When Au replacing Si (Au_Si) in 4H-carborundum (hexagonal Si site, spin moment 1 μB in charge state -2 and 0 μB in charge state -3) is calculated with HISS (remark: this method missed its lab check), the (2-/3-) level relative to the valence band maximum is 2.99 eV and the (2-/3-) level's depth below the conduction band minimum is 0.69 eV.
When polar orthorhombic Hf0.5Zr0.5O2 (space group Pca2_1) with 3.12% of the cations replaced by Al and 3.12% by Ta (stress-free, Hf15Zr15AlTaO64 SQS supercell, one configuration) is calculated with r2SCAN+rVV10 (remark: not checked against measurements), the a-axis lattice parameter is 5.248 Å, the b is 5.022 Å and the cell parameter c is 5.051 Å.
We ran B2GP-PLYP-D3(BJ)//ωB97X-D3(BJ) on the gas-phase ion-pair dissociation e⁻ + GeH(SiH3) → Ge(SiH3)⁺ + H⁻ + e⁻ (remark: not checked against measurements) and found that its 0 K thermochemical threshold energy is 9.78 eV.
When the gas-phase addition RuOF4 + H2O → Ru(OH)2F4 is calculated with PW6B95-D3(BJ)//ωB97X-D3(BJ) (remark: not checked against measurements; spin-contaminated), the molar reaction enthalpy ΔrH at T = 298 K is 64.7 kJ/mol.